Simulation summary

At the RPBE//rev-vdW-DF2 level, an adlayer of MoCp on Si-terminated hexagonal MoSi2(10-11) (A = 1.07 nm²) (remark: not checked against measurements; the surface itself rearranges) shows a mean formation energy per adsorbate (4.7 per nm², against Mo(s), CH4(g) and H2(g)) of 6.87 eV.

According to rev-vdW-DF2, an adlayer of SiH3 on Sc/Si-terminated ScSi(010) (axes c < a < b) (1.16 nm² cell) (remark: not checked against measurements; at best metastable in rev-vdW-DF2) has a mean formation energy per adsorbate (8.6 per nm², against SiH4(g) and H2(g)) of -0.32 eV.

According to optB88-vdW//rev-vdW-DF2, an adlayer of SiH on Ru(0001) (1.02 nm² cell) has a mean formation energy per adsorbate (1.0 per nm², against SiH4(g) and H2(g)) of -1.51 eV, a mean formation energy per adsorbate (5.9 per nm², against SiH4(g) and H2(g)) of -1.64 eV, a mean formation energy per adsorbate (7.9 per nm², against SiH4(g) and H2(g)) of -1.60 eV, a mean formation energy per adsorbate (9.8 per nm², against SiH4(g) and H2(g)) of -1.56 eV, a mean formation energy per adsorbate (11.8 per nm², against SiH4(g) and H2(g)) of -1.44 eV and a mean formation energy per adsorbate (13.8 per nm², against SiH4(g) and H2(g)) of -1.15 eV.

According to rev-vdW-DF2, an atomic N adlayer on the Si/Ti-terminated C54-TiSi2(131) surface (a < b < c) (A = 1.11 nm²) (remark: not checked against measurements; the surface itself rearranges; lies above a mixture of thinner and denser layers in rev-vdW-DF2; may be far too high, as forms that rebuild the surface were set aside) has a mean formation energy per adsorbate (15.4 per nm², against N2(g)) of -1.14 eV.

According to optB88-vdW//rev-vdW-DF2, H-covered Rh(211) surface (atomic H adlayer) (A = 1.07 nm²) has a mean formation energy per adsorbate (0.9 per nm², against H2(g)) of -0.52 eV, a mean formation energy per adsorbate (5.6 per nm², against H2(g)) of -0.52 eV, a mean formation energy per adsorbate (9.4 per nm², against H2(g)) of -0.46 eV, a mean formation energy per adsorbate (11.2 per nm², against H2(g)) of -0.44 eV, a mean formation energy per adsorbate (13.1 per nm², against H2(g)) of -0.43 eV and a mean formation energy per adsorbate (16.9 per nm², against H2(g)) of -0.42 eV.

At the rev-vdW-DF2 level, CHC adlayer on the Co/Si-terminated CoSi2(110) surface (A = 1.21 nm²) (remark: not checked against measurements) shows a mean formation energy per adsorbate (0.8 per nm², against CH4(g) and H2(g)) of 3.12 eV, a mean formation energy per adsorbate (3.3 per nm², against CH4(g) and H2(g)) of 3.19 eV, a mean formation energy per adsorbate (4.9 per nm², against CH4(g) and H2(g)) of 3.29 eV and a mean formation energy per adsorbate (6.6 per nm², against CH4(g) and H2(g)) of 3.42 eV.

At the r2SCAN+rVV10//rev-vdW-DF2 level, Cp/Ir(111) (A = 1.61 nm²) (remark: not checked against measurements) shows a mean formation energy per adsorbate (4.3 per nm², against CH4(g) and H2(g)) of 5.53 eV.

According to RPBE//rev-vdW-DF2, C2H5/Ni(111) (A = 0.85 nm²) (remark: not checked against measurements) has a mean formation energy per adsorbate (1.2 per nm², against CH4(g) and H2(g)) of 1.97 eV, a mean formation energy per adsorbate (2.4 per nm², against CH4(g) and H2(g)) of 2.01 eV, a mean formation energy per adsorbate (3.5 per nm², against CH4(g) and H2(g)) of 2.05 eV, a mean formation energy per adsorbate (4.7 per nm², against CH4(g) and H2(g)) of 2.09 eV, a mean formation energy per adsorbate (5.9 per nm², against CH4(g) and H2(g)) of 2.28 eV and a mean formation energy per adsorbate (7.1 per nm², against CH4(g) and H2(g)) of 2.45 eV.

At the optB88-vdW//rev-vdW-DF2 level, an adlayer of SiF on Si-terminated HfSi(210) (axes b < c < a) (1.07 nm² cell) (remark: not checked against measurements) shows a mean formation energy per adsorbate (3.7 per nm², against HF(g), SiH4(g) and H2(g)) of -1.45 eV, a mean formation energy per adsorbate (7.5 per nm², against HF(g), SiH4(g) and H2(g)) of -1.43 eV, a mean formation energy per adsorbate (9.4 per nm², against HF(g), SiH4(g) and H2(g)) of -1.40 eV, a mean formation energy per adsorbate (11.2 per nm², against HF(g), SiH4(g) and H2(g)) of -1.32 eV, a mean formation energy per adsorbate (12.2 per nm², against HF(g), SiH4(g) and H2(g)) of -1.26 eV and a mean formation energy per adsorbate (13.1 per nm², against HF(g), SiH4(g) and H2(g)) of -1.18 eV.

At the r2SCAN+rVV10//rev-vdW-DF2 level, CHC/Mo(111) (A = 1.2 nm²) shows a mean formation energy per adsorbate (10.0 per nm², against CH4(g) and H2(g)) of 2.59 eV.

According to r2SCAN+rVV10//rev-vdW-DF2, Al(CH3)/Pt(111) (A = 1.29 nm²) (remark: not checked against measurements; the surface itself rearranges; a forced packing, past saturation) has a mean formation energy per adsorbate (10.9 per nm², against Al(s), CH4(g) and H2(g)) of -1.23 eV.

At the r2SCAN+rVV10//rev-vdW-DF2 level, NH2 adlayer on the Al/Co-terminated CoAl(110) surface (A = 0.91 nm²) (remark: not checked against measurements; the slab's lower magnetic state isn't used) shows a mean formation energy per adsorbate (1.1 per nm², against NH3(g) and H2(g)) of -0.73 eV, a mean formation energy per adsorbate (4.4 per nm², against NH3(g) and H2(g)) of -0.68 eV, a mean formation energy per adsorbate (8.8 per nm², against NH3(g) and H2(g)) of -0.60 eV and a mean formation energy per adsorbate (13.2 per nm², against NH3(g) and H2(g)) of -0.22 eV.

At the r2SCAN+rVV10//rev-vdW-DF2 level, N/Ti-terminated TiN(100) with an adlayer of C atoms (A = 1.07 nm²) (remark: not checked against measurements; the surface itself rearranges; at best metastable in rev-vdW-DF2) shows a mean formation energy per adsorbate (7.5 per nm², against CH4(g) and H2(g)) of 3.50 eV.

According to RPBE//rev-vdW-DF2, HCOO/Co(0001) (A = 0.85 nm²) (remark: not checked against measurements) has a mean formation energy per adsorbate (1.2 per nm², against H2O(g), CH4(g) and H2(g)) of 1.88 eV, a mean formation energy per adsorbate (2.4 per nm², against H2O(g), CH4(g) and H2(g)) of 1.86 eV, a mean formation energy per adsorbate (3.5 per nm², against H2O(g), CH4(g) and H2(g)) of 1.89 eV, a mean formation energy per adsorbate (4.7 per nm², against H2O(g), CH4(g) and H2(g)) of 1.89 eV, a mean formation energy per adsorbate (5.9 per nm², against H2O(g), CH4(g) and H2(g)) of 2.05 eV and a mean formation energy per adsorbate (7.1 per nm², against H2O(g), CH4(g) and H2(g)) of 2.18 eV.

According to RPBE//rev-vdW-DF2, an adlayer of SiF on Ni/Si-terminated NiSi(010) (axes b < a < c) (1.16 nm² cell) (remark: not checked against measurements; the surface itself rearranges; at best metastable in rev-vdW-DF2; a forced packing, past saturation) has a mean formation energy per adsorbate (13.9 per nm², against HF(g), SiH4(g) and H2(g)) of -0.63 eV.

According to RPBE//rev-vdW-DF2, carbon adatom layer on the silicon-terminated Mo3Si(110) surface (A = 1.35 nm²) (remark: not checked against measurements; the surface itself rearranges; lies above a mixture of thinner and denser layers in rev-vdW-DF2) has a mean formation energy per adsorbate (5.9 per nm², against CH4(g) and H2(g)) of 2.66 eV and a mean formation energy per adsorbate (11.8 per nm², against CH4(g) and H2(g)) of 2.50 eV.